Computed values

WTe2 (tungsten telluride), two-dimensional (2D) nanosheet
functional: HSE06@PBE
ionization potential (IP): 4.81 eV